DFT results

Ca5BaAs4 (space group C2/m, No. 12) | r2SCAN+rVV10 | elastic constant (C44) 27.2 GPa | elastic constant (C55) 11.3 GPa | elastic constant (C66) 27.6 GPa | elastic constant (C15) -4.4 GPa | elastic constant (C25) -0.9 GPa | elastic constant (C35) -1.1 GPa
Ga4PtPd3Sr2 (space group P-4m2, No. 115) | r2SCAN | elastic constant (C11) 128 GPa | elastic constant (C12) 54.8 GPa | elastic constant (C13) 84.3 GPa | elastic constant (C33) 110 GPa | elastic constant (C44) 32.0 GPa | elastic constant (C66) 3.3 GPa
PtSr6Ba8 (space group R-3, No. 148) | r2SCAN | elastic constant (C11) 23.5 GPa | elastic constant (C12) 6.2 GPa | elastic constant (C13) 3.8 GPa | elastic constant (C33) 22.4 GPa | elastic constant (C44) 4.3 GPa | elastic constant (C14) -2.0 GPa
Ni5Y2B4 (space group C2/m, No. 12) | r2SCAN | elastic constant (C44) 74.3 GPa | elastic constant (C55) 53.4 GPa | elastic constant (C66) 123 GPa | elastic constant (C15) 21.5 GPa | elastic constant (C25) -10.5 GPa | elastic constant (C35) -0.8 GPa
GaIr4La2Sb3 (space group P-4m2, No. 115) | r2SCAN | elastic constant (C11) 205 GPa | elastic constant (C12) 96.5 GPa | elastic constant (C13) 126 GPa | elastic constant (C33) 219 GPa | elastic constant (C44) 55.0 GPa | elastic constant (C66) 44.8 GPa
InFe2Y (space group Pmma, No. 51) | r2SCAN | elastic constant (C11) 163 GPa | elastic constant (C12) 70.9 GPa | elastic constant (C13) 29.0 GPa | elastic constant (C22) 149 GPa | elastic constant (C23) 52.1 GPa | elastic constant (C33) 149 GPa
Cu3LuBa2O6 (space group P4/mmm, No. 123) | r2SCAN | elastic constant (C11) 244 GPa | elastic constant (C12) 116 GPa | elastic constant (C13) 53.4 GPa | elastic constant (C33) 119 GPa | elastic constant (C44) 26.8 GPa | elastic constant (C66) 89.5 GPa
Rh3Bi2S2 (space group C2/m) | r2SCAN | elastic constant (C44) 30.7 GPa | elastic constant (C55) 20.0 GPa | elastic constant (C66) 32.2 GPa | elastic constant (C15) 1.2 GPa | elastic constant (C25) -1.0 GPa | elastic constant (C35) -1.5 GPa
CaSc3(BO3)4 (space group R32) | r2SCAN | elastic constant (C11) 275 GPa | elastic constant (C12) 131 GPa | elastic constant (C13) 92.1 GPa | elastic constant (C33) 158 GPa | elastic constant (C44) 43.9 GPa | elastic constant (C14) 28.7 GPa
Co5LaSi3 (space group Cmcm, No. 63) | r2SCAN | elastic constant (C44) 26.5 GPa | elastic constant (C55) 100 GPa | elastic constant (C66) 84.5 GPa
Pt3Fe5 (space group Cmmm, No. 65) | r2SCAN | elastic constant (C11) 259 GPa | elastic constant (C12) 184 GPa | elastic constant (C13) 160 GPa | elastic constant (C22) 226 GPa | elastic constant (C23) 193 GPa | elastic constant (C33) 247 GPa
FeLa2CaO6 (space group P-1, No. 2) | r2SCAN+U | elastic constant (C44) 75.9 GPa | elastic constant (C55) 57.3 GPa | elastic constant (C66) 51.8 GPa | elastic constant (C14) -6.9 GPa | elastic constant (C15) 2.0 GPa | elastic constant (C16) 22.0 GPa